We ran r2SCAN ΔSCF on r2SCAN+rVV10 geometries on a C atom (in CH3; bonded to 3 H, and to Si of the surface) of reacted AlMeCl2 (split into AlCl2 (on Ni and Si) and CH3 (on Si)) on clean NiSi(010) surface (indexed in Pnma with b as the shortest axis) (coverage 0.89 per nm²) (remark: its lab check passed, but had no case like this; the thin slab distorts; the surface is metastable, as it has a lower form; other products may be lower) and found that its C 1s core-level binding energy (CLBE, Fermi-level reference, aligned to one measured peak) is 283.20 eV. We ran rev-vdW-DF2 on Co(CH₂CHCH₂)(CO)₃ on Al/Co-terminated CoAl(110) (remark: this method missed its lab check) and found that its adsorption energy E_ads (negative = bound) is -0.61 eV and its formation energy referenced to solid Co and gas-phase CH₄, H₂O and H₂ is 8.44 eV. When SnO2 (P42/mnm) with Zr on 2.08% of the Sn sites (5.7×10²⁰ cm⁻³) (periodic array of neutral dopants, at the undoped r2SCAN lattice, no spin-orbit coupling) is calculated with DFT-r2SCAN (remark: not checked against measurements), the free carriers per dopant in the host bands is 0.00. We ran transition-state theory on rev-vdW-DF2//r2SCAN+rVV10 on the reaction TiCl4 → TiCl3* + Cl* at a full inhibitor layer of acetylacetone (enol) (bound by Hacac → C5H7O2* + ½ H2; 3.4 per nm²), less one molecule per cell, on bare TiN(100) slab (1.78 nm² cell, gas at 10 Pa) (remark: not checked against measurements; from a constrained structure, not a true saddle; the rate leaves out the wait in a deeper state, so may be far too fast; the top may be a constrained point on the way into the layer; with estimated vibrations) and found that its decadic logarithm of the reverse reaction rate constant, k in s⁻¹, at 250 °C is -9.5 and its log10 of the reaction probability per surface collision at 250 °C is -0.6. We ran DFT-HSE06 on F on O's site next to a vacancy of Si in alpha-quartz SiO2 (space group P3221) (charge -2, spin 1/2, about C1 symmetry, nucleus: O with 1 Si at 1.58 Å, 2.29 Å from the atom with the most spin) (remark: HSE06, which gave the structure, may spread the hole too far) and found that its smallest-magnitude principal value of the ¹⁷O hyperfine tensor is -70.9 MHz, its ¹⁷O HFC principal value Aii (second largest in magnitude) is -71.6 MHz, its ¹⁷O HFC principal value Aii (greatest in magnitude) is -219 MHz and its A_iso^core(¹⁷O) is 40.7 MHz. When RuCp2 adsorbed on Ru(0001) is calculated with optB88-vdW//rev-vdW-DF2 (remark: the same calculation in rev-vdW-DF2 missed its lab check on binding energies), the harmonic ΔG_ads at 200 °C, 10 Pa is 0.09 eV, the harmonic ΔG_ads at 300 °C, 10 Pa is 0.33 eV and the harmonic ΔG_ads at 400 °C, 10 Pa is 0.57 eV. When polar orthorhombic (Pca21) Hf0.75Zr0.25O2 with Sc on 6.25% of the cation sites and compensating vacancies on 1.56% of the O sites (stress-free, one quasi-random Hf23Zr7Sc2O63 cell) is calculated with r2SCAN+rVV10, the Z*(Sc), mean is 3.91 e, the Z*(Hf), mean is 5.19 e, the Z*(Zr), mean is 5.30 e and the Z*(O), mean is -2.61 e. We ran rev-vdW-DF2 on gaseous Cu4(hmds)4 (from the crystal with space group P2/c, 2 formula units per primitive cell) and found that its permanent dipole moment is 0.00 D, its mean Cu–N bond distance is 1.913 Å and its mean bridged Cu-Cu distance is 2.641 Å. When an isolated pair of neutral B and Lu atoms (lowest electronic state found, relative to the separate atoms) is calculated with scalar-relativistic Hartree-Fock (remark: not checked against measurements), the interaction potential at an internuclear distance of 1.6 Å is 3.531 eV, the interaction potential at an internuclear distance of 1.8 Å is 0.494 eV and the interaction potential at an internuclear distance of 2 Å is -1.011 eV. We ran HSE06 on r2SCAN geometries on a Zn atom (bonded to 5 O; 3.65 Å from the defect) at an O vacancy holding one H (charge +1; as H on metal; the missing O was bonded to 3 In and 1 Zn; nearest metals In at 1.8 Å, In at 2.5 Å, In at 2.8 Å, In at 2.9 Å and Zn at 3.0 Å) in low-density non-crystalline InGaZnO₄ (mass density 5.53 g/cm³) (remark: such values missed their lab check; a learned potential made the glass) and found that its electric quadrupole interaction constant C_Q(⁶⁷Zn) is -5.0 MHz. We ran r2SCAN molecular dynamics on a PKA on the Si sublattice of Si (space group Fd3̄m) (bonded to 4 Si, 144-atom cell at 0 K, kicked about 3° off [211], 22° from pointing at a bonded neighbour, on a line that passes 0.9 Å from the Si atom 2.2 Å ahead, one trajectory after a recoil of 15.7 eV) and found that its potential energy relative to the perfect crystal at 3.27 fs is 0.95 eV, its potential energy relative to the perfect crystal at 5.54 fs is 2.94 eV, its potential energy relative to the perfect crystal at 8.03 fs is 5.89 eV, its potential energy relative to the perfect crystal at 11.06 fs is 7.67 eV, its potential energy relative to the perfect crystal at 16.67 fs is 5.10 eV and its potential energy relative to the perfect crystal at 24.75 fs is 6.33 eV. When CH₃CN on the (111) surface of copper is calculated with optB88-vdW//rev-vdW-DF2 (remark: the same calculation in rev-vdW-DF2 missed its lab check), the adsorption energy E_ads (negative = bound) is -0.50 eV and the E_form (ref. CH₄(g), NH₃(g), H₂(g)) is 2.80 eV.